First-principles data

MoO2Cl2 (Pmc21), sheet, 2 layers
functional: r2SCAN+rVV10
ionization energy: 8.4 eV

tetragonal SrRh2Ga2 (P4/nmm)
functional: MACE-MPA-0 (machine-learned potential)
formation energy: -0.7 eV per atom

Sc4RhPt2Pd (R-3m), Zn substituting for Pt, 1 in 8
functional: BEEF-vdW
density of states within about 0.4 eV of the Fermi level: 0.644 states/eV per atom

orthorhombic Ni4Cu3Al7 (Amm2), Cu-site Cd (site 2 of 3), 16.7% Cd-doped
functional: r2SCAN-L
density of states within about 0.4 eV of the Fermi level: 0.283 states/eV per atom

Ir3Rh5 (Pmm2), neutral Ir vacancy (site 1 of 2), 32-atom cell, Rh-rich
functional: PET-OMat-S (machine-learned potential)
formation energy: 1.8 eV

SrReO3 (C2/m), (110) surface, 15.6 Å film
functional: DFT-LDA
ionization energy: 3.7 eV

rhombohedral Ba2Mg3Al (R-3m)
functional: SCAN+rVV10
density of states within about 0.4 eV of the Fermi level: 0.773 states/eV per atom

trigonal Ga6SbAs5 (P31m), (10-10) face, t_film = 18.2 Å
functional: r²SCAN
mean distance to the nearest neighbour: 2.456 Å
distance between the film's outermost nuclei: 16.71 Å
shortest distance between two atoms: 2.388 Å

monoclinic PtGeSb (P21/c)
functional: GGA-PBEsol
volume: 20 Å³ per atom

cubic Ag3AsSe4 (P-43m), As-site Ge, 1 of 4 replaced
functional: HSE
remark: doubtful: it includes the strain energy of another functional's geometry
substitution energy: -0.6 eV

rhombohedral Hf2GeSb (R3m), Sb-site Pb, 1 of 13 replaced
functional: r2SCAN+SOC
density of states within about 0.4 eV of the Fermi level: 0.500 states/eV per atom

orthorhombic La5RuSn2 (Pbam), (010) face, t_film = 6.2 Å
functional: GGA-PBEsol
density of states within about 0.2 eV of the Fermi level: 0.911 states/eV per atom

Co3Pt2Al, (110) film, about 8 Å thick ({110} on the underlying tetragonal axes), with Cu for the outermost Al
functional: SOGGA
work function: 5.0 eV

rhombohedral Zr2PS2 (R-3m)
functional: BEEF-vdW
density of states within about 0.4 eV of the Fermi level: 0.348 states/eV per atom

OsAl, thin film exposing the (110) face, ~11 Å thick, outermost Os replaced by Ru
functional: WC
density of states within about 0.2 eV of the Fermi level: 0.889 states/eV per atom

tetragonal V3Cr2Ru (P4/mmm), (101) face, t_film = 5.5 Å
functional: r²SCAN
computed band gap: 0.0 eV

beta-magnesium orthosilicate, Si-site Cr, 1 of 4 replaced
functional: sX-LDA
computed widest gap near the Fermi level: 3.948 eV
computed gap between filled and empty levels: 3.948 eV
net spin moment of the cell: 2 μB
largest spin moment on one atom: 2.361 μB
observed: undoped Mg2SiO4 (forsterite, Pnma): band gap = 7.8 eV

rhombohedral Cd6ZnS2Se5 (R3m), neutral Cd vacancy (site 1 of 6), 42-atom supercell, referenced to the pure elements
functional: DFT-LDA
remark: doubtful: it includes the strain energy of another functional's geometry
formation energy: 3.5 eV

EuSe2 (Immm)
functional: PBEsol+SOC
density of states within about 0.4 eV of the Fermi level: 1.562 states/eV per atom
largest spin moment on one atom: 6.243 μB
largest orbital moment on one atom, in size: 0.604 μB

beta-Ge3N4 (P63/m), Ni substituting for Ge, 8.33% Ni
functional: HSE
remark: doubtful
computed widest gap near the Fermi level: 1.089 eV

tetragonal Nb5Se4 (I4/m), Nb-site Zr (12-fold site), 1 of 15 replaced
functional: r²SCAN
density of states within about 0.4 eV of the Fermi level: 0.527 states/eV per atom

hexagonal SrPdIn (P-62m), (10-10) face, t_film = 13.0 Å
functional: GAM
computed band gap: 0.0 eV

SrAgCu2Sb2 (P-3m1), La substituting for Sr, 1 in 4
functional: GGA-PBEsol
density of states within about 0.4 eV of the Fermi level: 0.370 states/eV per atom

rhombohedral CsLaTe2 (R3m), (11-20) face, t_film = 11.7 Å
functional: GGA-PBEsol
electron affinity: 2.7 eV